PBEsol ΔSCF on r2SCAN geometries gives tin at the silicon position in sinoite (Si2N2O) (charge 0, atom: N with 2 Si at 1.70 Å and 1 Sn at 1.97 Å, 2.0 Å from the defect) (remark: such values missed their lab check) a N 1s BE shift vs. pristine crystal of -0.21 eV.
HSE06 ΔSCF on r2SCAN+rVV10 geometries predicts that an N atom (in C8H25N4Sn; bonded to 2 C and Sn; accepting an H bond from O) of reacted Sn(NMe2)4 (turned into C8H25N4Sn (with H from the slab, on O)) on non-crystalline SiO2 carrying 4.1 OH per nm² of surface (0.69 nm⁻² coverage) (remark: not checked against measurements; one small patch, and a learned potential made the glass; the surface is metastable, as it has a lower form; other products may be lower) has a N 1s BE shift vs. N bonded to 2 C and Sn in Sn(NMe2)4(g) of 1.02 eV.
PBEsol ΔSCF on r2SCAN+rVV10 geometries gives an N atom (bonded to 2 C and Si, and to W of the surface; one of 2 alike) of intact adsorbed SiMe2(NMe2)2 on adsorbate-free W (110) facet (0.88 nm⁻² coverage) (remark: not checked against measurements; at best metastable, as a reacted form is lower) a N 1s core-electron binding energy shift (ΔCEBE) from N attached to 2 C and one Si in an isolated SiMe2(NMe2)2 molecule after adding the work function of the surface without adsorbate of 1.08 eV.
HSE06 ΔSCF gives an N atom (bonded to 4 Ga at 1.95 to 1.98 Å; 1.2 Å into the GaN from the interface at the Ga face (0001) of GaN) in a stack of Si3N4/GaN structure with polar interfaces (remark: atoms' shifts narrowly missed their lab check; one small model of the interface) a ΔBE(N 1s) vs. the GaN interior mean of 0.00 eV.
r2SCAN ΔSCF gives an N atom (bonded to 2 Ta at 1.98 to 2.04 Å and 1 Hf at 2.08 Å; 1.2 Å from the defect's centre; 1.5 Å into the amorphous HfO2 from the electrode's outer plane) at an O vacancy (2.0 Å into the amorphous HfO2 from the electrode's outer plane) in a stack of amorphous HfO2 between TaN(001) electrodes with 4.8 more O per nm² (remark: atoms' shifts narrowly missed their lab check; one small model of the interface; the stack has a lower, rebuilt form; includes a wider rearrangement of the stack; atoms move off their sites; a lower structure may be missing) a N 1s BE shift vs. the same atom without the defect of -1.20 eV.
r2SCAN ΔSCF on HSE06 geometries gives an N atom (bonded to 4 Ga at 1.94 to 1.95 Å; 5.0 Å from the defect's centre; 4.0 Å into the GaN from the interface at the Ga face (0001) of GaN) at interstitial H (charge -1; 5.2 Å into the GaN from the interface at the Ga face (0001) of GaN) in a stack of SiO2/GaN structure with polar interfaces (remark: atoms' shifts narrowly missed their lab check; one small model of the interface) a N 1s BE shift vs. the same atom without the defect of -0.29 eV.
HSE06 ΔSCF on r2SCAN geometries gives Pt on Al's site in wurtzite AlN (P63mc) (charge -3, atom: N with 3 Al at 1.78 to 1.82 Å and 1 Pt at 2.10 Å, 2.1 Å from the defect) (remark: such values missed their lab check) a N 1s BE shift vs. pristine crystal of -2.41 eV.
RPBE ΔSCF on r2SCAN+rVV10 geometries predicts that an N atom (in C4H10NSi; bonded to 2 C and Si, and to Ru of the surface) of reacted SiH3(NEt2) (split into C4H10NSi (on Ru) and 3 × H (on Ru)) on adsorbate-free Ru (0001) facet (0.99 nm⁻² coverage) (remark: not checked against measurements; other products may be lower) has a core-level N 1s binding-energy shift (relative to N bonded to 2 C and Si in gaseous SiH3(NEt2), after adding the adsorbate-free surface's work function) of -0.49 eV.
HSE06 ΔSCF on r2SCAN+rVV10 geometries predicts that an N atom (in C9H24HfN3; bonded to 2 C and Hf) of the adsorbed product of the step Hf(NEtMe)4 → Hf(NEtMe)3* + NEtMe* on pristine monoclinic HfO2(-111) (0.76 nm⁻² coverage) (remark: not checked against measurements; the product may have lower forms) has a N 1s binding energy shift vs. N bound to 2 C and Hf in gaseous TEMAH of 0.11 eV.
HSE06 ΔSCF predicts that an N atom (bonded to 1 H at 1.01 Å and 2 Si at 1.71 to 1.73 Å; 4.6 Å into the amorphous Si4O5N2 from the interface) in a stack of (001)Si/Si4O5N2 structure (remark: atoms' shifts narrowly missed their lab check; one small model of the interface) has a core-level shift (CLS) of N 1s from its mean binding energy at interior sites of the amorphous Si4O5N2 of 0.48 eV.
r2SCAN ΔSCF gives the carbon interstitial in beta-Si3N4 (charge +2, atom: N with 1 C at 1.39 Å and 3 Si at 1.85 to 1.96 Å, 1.4 Å from the defect) (remark: such values missed their lab check) a nitrogen 1s core-electron binding energy minus its value at the same site in the defect-free lattice of 3.44 eV, a N 1s core-level shift with respect to the site-averaged pristine bulk value of 3.13 eV, an initial-state N 1s binding-energy shift with respect to the corresponding site in the pristine crystal of 3.79 eV and a final-state contribution to the N 1s core-level shift relative to the same site in the perfect crystal of -0.35 eV.
RPBE ΔSCF on r2SCAN+rVV10 geometries gives an N atom (bonded to N, and to Rh of the surface) of intact adsorbed N2 on bare Rh(111) (coverage 1.01 per nm²) (remark: not checked against measurements) a N 1s binding energy shift relative to N bonded to N in gas-phase N2, after adding the work function of the adsorbate-free surface of -4.39 eV.
r2SCAN ΔSCF on r2SCAN+rVV10 geometries gives an N atom (bonded to 2 C and Al, and to Al of the surface; one of 2 alike) of intact adsorbed Al(NMe2)3 on bare (110) face of NiAl (1.08 nm⁻² coverage) (remark: not checked against measurements) a core-level N 1s binding-energy shift (relative to N bonded to 2 C and Al in gaseous Al(NMe2)3, after adding the adsorbate-free surface's work function) of -0.12 eV, an initial-state part of the N 1s shift (relative to N bonded to 2 C and Al in gaseous Al(NMe2)3, after adding the adsorbate-free surface's work function) of 2.07 eV and a final-state (screening) part of the N 1s shift (relative to N bonded to 2 C and Al in gaseous Al(NMe2)3, after adding the adsorbate-free surface's work function) of -2.19 eV.
RPBE ΔSCF on r2SCAN+rVV10 geometries predicts that an N atom (bonded to H and 2 C) of intact adsorbed imidazole on bare (100) face of TiN (0.86 nm⁻² coverage) (remark: not checked against measurements; the hole is probably overscreened in this small cell; a charge-transfer final state, so the main line may lie higher) has a core-level N 1s binding-energy shift (relative to N bonded to H and 2 C in gaseous imidazole, after adding the adsorbate-free surface's work function) of -2.28 eV.
HSE06 ΔSCF on r2SCAN geometries gives a gallium vacancy defect next to silicon at the gallium position in wurtzite GaN (P63mc) (charge -2, atom: N with 1 Si at 1.69 Å and 2 Ga at 1.89 to 1.90 Å, 1.7 Å from the defect) (remark: such values missed their lab check) a N 1s BE shift vs. pristine crystal of -1.55 eV.
r2SCAN ΔSCF on r2SCAN+rVV10 geometries predicts that an N atom (in C11H24HfN3; bonded to 2 C and Hf; N-C 1.44 to 1.45 Å, N-Hf 2.04 Å) of reacted HfCp(NMe2)3 (turned into C11H24HfN3 (with H from the slab, on O)) on hydroxylated m-ZrO2(-111) slab with 4.5 bridge-bonded OH per nm² of surface (0.75 nm⁻² coverage) (remark: not checked against measurements; other products may be lower) has a N 1s core-level shift (CLS) from the N site with 2 C and one Hf as bonded neighbors in gas-phase Hf(C5H5)(NMe2)3 of -0.27 eV, a N 1s core-electron binding-energy shift excluding final-state screening, relative to N coordinated by 2 C and Hf in gas-phase HfCp(NMe₂)₃ of 0.63 eV and a N 1s binding energy shift due to final-state effects (reference: N attached to 2 C and one Hf in an isolated CpHf(NMe2)3 molecule) of -0.90 eV.
r2SCAN ΔSCF on r2SCAN+rVV10 geometries gives an N atom (bonded to 2 C and Si, and to Ir of the surface; one of 2 alike) of intact adsorbed SiMe2(NMe2)2 on bare Ir(111) (coverage 0.98 per nm²) (remark: not checked against measurements) a N 1s core-electron binding energy shift (ΔCEBE) from N attached to 2 C and one Si in an isolated SiMe2(NMe2)2 molecule after adding the work function of the surface without adsorbate of 1.50 eV, an initial-state part of the N 1s shift (relative to N bonded to 2 C and Si in gaseous SiMe2(NMe2)2, after adding the adsorbate-free surface's work function) of 4.12 eV and a final-state (screening) part of the N 1s shift (relative to N bonded to 2 C and Si in gaseous SiMe2(NMe2)2, after adding the adsorbate-free surface's work function) of -2.62 eV.
RPBE ΔSCF on r2SCAN+rVV10 geometries gives an N atom (bonded to 2 C and Si, and to Ru of the surface) of intact adsorbed SiH3(NMe2) on bare (110) face of RuAl (1.00 nm⁻² coverage) (remark: not checked against measurements; at best metastable, as a reacted form is lower) a core-level N 1s binding-energy shift (relative to N bonded to 2 C and Si in gaseous SiH3(NMe2), after adding the adsorbate-free surface's work function) of -0.17 eV.
HSE06 ΔSCF on r2SCAN+rVV10 geometries gives an N atom (bonded to 2 C, and to Si of the surface) of intact adsorbed pyridine on clean Si(100)-p(2×2) with buckled dimers (0.85 nm⁻² coverage) (remark: not checked against measurements; less sure, as electrons probably drifted into a level that the hole pulls down) a core-level N 1s binding-energy shift (relative to N bonded to 2 C in gaseous pyridine) of 0.97 eV.
PBEsol ΔSCF on HSE06 geometries predicts that an N atom (bonded to 3 Si at 1.71 to 1.76 Å; 2.6 Å from the defect's centre; 0.1 Å into the amorphous Si3N4 from the interface) at an N dangling bond (backed by two Si) with O in place of the N (charge 0; 0.6 Å into the amorphous Si3N4 from the interface) in a stack of Si3N4 on Si(001) (remark: atoms' shifts narrowly missed their lab check; one small model of the interface) has a N 1s BE shift vs. the same atom without the defect of -0.22 eV, an initial-state part of the defect-induced N 1s BE shift (same atom, with vs. without the defect) of -0.26 eV and a screening part of the defect-induced N 1s core-level shift (same atom, with vs. without the defect) of 0.04 eV.
PBEsol ΔSCF on r2SCAN+rVV10 geometries gives an N atom (in C4H12NSi; bonded to 2 C and Si; accepting an H bond from O) of the adsorbed product of the step O-H* + SiMe2(NMe2)2 → O-SiMe2(NMe2)* + HNMe2 on hydroxylated α-Al2O3(0001) surface with 15.3 bridging OH groups per nm² (0.73 nm⁻² coverage) (remark: not checked against measurements; the product may have lower forms) a N 1s core-electron binding energy shift (ΔCEBE) from N with 2 C and one Si as bonded neighbors in an isolated Me2Si(NMe2)2 molecule of -0.71 eV.
PBEsol ΔSCF on r2SCAN+rVV10 geometries gives an N atom (bonded to 2 H and N, and to Cu of the surface) of intact adsorbed MeNHNH2 on bare Cu(111) (coverage 1.14 per nm²) (remark: not checked against measurements) a core-level N 1s binding-energy shift (relative to N bonded to 2 H and N in gaseous MeNHNH2, after adding the adsorbate-free surface's work function) of 0.04 eV.
PBEsol ΔSCF on r2SCAN+rVV10 geometries predicts that an N atom (in C8H21N2Si; bonded to 2 C and Si, and to Si of the surface; one of 2 alike) of reacted SiH2(NEt2)2 (split into C8H21N2Si (on Co and Si) and H (on Co)) on Si-terminated bare CoSi2(111) surface (outermost trilayer Si-Co-Si) (0.91 nm⁻² coverage) (remark: not checked against measurements; other products may be lower) has a core-level N 1s binding-energy shift (relative to N bonded to 2 C and Si in gaseous SiH2(NEt2)2, after adding the adsorbate-free surface's work function) of 0.99 eV.
PBEsol ΔSCF on r2SCAN geometries predicts that the nitrogen interstitial next to the hydrogen interstitial in 4H-SiC (P63mc) (4H polytype, charge 0, on the C site with 4 Si at 1.88 to 1.90 Å, atom: N with 1 C at 1.41 Å and 2 Si at 1.69 to 1.70 Å, part of the defect) (remark: such values missed their lab check) has a N 1s binding energy minus that of nitrogen substituting for carbon in charge state +1 of -2.03 eV.